{"formula": "Nb4Ir4Ga2BiSb", "sg": "I-4, No. 82", "xc": "DFT (LDA)", "remark": "doubtful: it includes the strain energy of another functional's geometry", "mixing enthalpy with respect to I-42d Nb2Ir2GaBi and I-42d Nb2Ir2GaSb [meV/atom]": 1.470}